Calculated properties

crystal, space group, method, result
Bi1 Na2 S4 Sm1, No. 10, r2SCAN shifted to the HSE06 gap, principal refractive index at 589 nm (axis nearly normal to the ab plane) 2.58; index of refraction at 5° to the a-axis for a wavelength of 589 nm 2.81; refractive index n along [010] at λ = 589 nm 2.84
Cd1 K2 O6 Pt2, No. 12, r2SCAN shifted to the HSE06 gap, "n(589 nm, E ⊥ ab) 2.02; n (E ∥ a, λ = 589 nm) 2.35; refractive index n along [010] at λ = 589 nm 2.36"
Tl3La2TbS6, C2/m, r2SCAN+rVV10 shifted to the HSE06 gap, "n (E ∥ a, λ = 589 nm) 2.71; refractive index n along [010] at λ = 589 nm 2.71; n(589 nm, E ⊥ ab) 2.74"
Cl6 In1 K1 U1, No. 163, r2SCAN+U shifted to the HSE06 gap, no(589 nm) 1.79; refractive index nc at 589 nm 1.72
Cl6 Cs1 Na1 Pb2, No. 146, r2SCAN shifted to the HSE06 gap + spin-orbit coupling, no(589 nm) 2.02; refractive index nc at 589 nm 2.03
Ba1 Na2 Nb2 O7, No. 44, r2SCAN shifted to the HSE06 gap, "n (E ∥ a, λ = 589 nm) 2.10; refractive index n along [010] at λ = 589 nm 2.11; refractive index nc at 589 nm 2.03"
C15H9Br2NO3, No. 2, r2SCAN+rVV10 shifted to the HSE06 gap, "n(589 nm) at 39° from the b axis 1.74; index of refraction at 51° to the a-axis for a wavelength of 589 nm 2.02; n (λ = 589 nm, E at 24° to c) 2.43"
Ag3Sc3HfSe8, R-3m, r2SCAN shifted to the HSE06 gap, no(589 nm) 3.44; refractive index nc at 589 nm 3.10
Fr3KTe2O8, P-3m1, r2SCAN shifted to the HSE06 gap, no(589 nm) 1.71; refractive index nc at 589 nm 1.75
Br6 Np1 Sr1, No. 12, r2SCAN+rVV10 shifted to the HSE06 gap, "refractive index n along [010] at λ = 589 nm 1.89; n (λ = 589 nm, E at 29° to c) 1.91; index of refraction at 45° to the a-axis for a wavelength of 589 nm 1.92"
As1 Ba1 Mg1 Sb1 Sr1, No. 36, r2SCAN+rVV10 shifted to the HSE06 gap, "n (E ∥ a, λ = 589 nm) 3.30; refractive index n along [010] at λ = 589 nm 3.75; refractive index nc at 589 nm 3.76"
C18H16FN, No. 2, r2SCAN+rVV10 shifted to the HSE06 gap, "index of refraction at 30° to the a-axis for a wavelength of 589 nm 1.66; n(589 nm) at 36° from the b axis 1.83; n (λ = 589 nm, E at 33° to c) 1.99"
Cs1 La1 Mg1 Se3, No. 63, r2SCAN+rVV10 shifted to the HSE06 gap, "n (E ∥ a, λ = 589 nm) 2.33; refractive index n along [010] at λ = 589 nm 2.20; refractive index nc at 589 nm 2.30"
Cs1 I4 K1 Sr1, No. 107, r2SCAN+rVV10 shifted to the HSE06 gap, no(589 nm) 1.78; refractive index nc at 589 nm 1.79
F11 Mo2 Y1, No. 72, r2SCAN+U shifted to the HSE06 gap, "n (E ∥ a, λ = 589 nm) 1.67; refractive index n along [010] at λ = 589 nm 1.67; refractive index nc at 589 nm 1.63"
Cu11V6O26, P-1, r2SCAN shifted to the HSE06 gap, "n(589 nm) at 32° from the b axis 2.30; n (λ = 589 nm, E at 55° to c) 2.39; n (λ = 589 nm, E at 37° to c) 2.45"
Ca2 Cl8 Ge1 Pb1, No. 10, r2SCAN shifted to the HSE06 gap + spin-orbit coupling, "index of refraction at 44° to the a-axis for a wavelength of 589 nm 1.95; n (λ = 589 nm, E at 44° to c) 1.97; refractive index n along [010] at λ = 589 nm 2.00"
Bi1 Ca1 P1 Sr2, No. 123, r2SCAN+rVV10 shifted to the HSE06 gap, no(589 nm) 3.62; refractive index nc at 589 nm 3.47
Ce1 Na2 Se4 Tb1, No. 10, r2SCAN+rVV10 shifted to the HSE06 gap, "n(589 nm, E ⊥ ab) 2.17; refractive index n along [010] at λ = 589 nm 2.30; n (E ∥ a, λ = 589 nm) 2.30"
Cr1 K1 O7 P2, No. 14, r2SCAN+U shifted to the HSE06 gap, "index of refraction at 36° to the a-axis for a wavelength of 589 nm 1.65; n (λ = 589 nm, E at 53° to c) 1.66; refractive index n along [010] at λ = 589 nm 1.67"
Ag1 Sc1 Se2, No. 8, r2SCAN shifted to the HSE06 gap, "index of refraction at 10° to the a-axis for a wavelength of 589 nm 3.38; n (λ = 589 nm, E at 35° to c) 3.55; refractive index n along [010] at λ = 589 nm 3.60"
La2 N2 Se2 Zr1, No. 139, r2SCAN shifted to the HSE06 gap, no(589 nm) 3.06; refractive index nc at 589 nm 3.22
C6H4N2O4, No. 14, r2SCAN+rVV10 shifted to the HSE06 gap, "n (λ = 589 nm, E at 5° to c) 1.81; refractive index n along [010] at λ = 589 nm 1.90; RI at 589 nm (almost normal to the bc plane) 2.12"
Pb3 S8 Sn1 Sr3, No. 166, r2SCAN+rVV10 shifted to the HSE06 gap, no(589 nm) 2.65; refractive index nc at 589 nm 2.75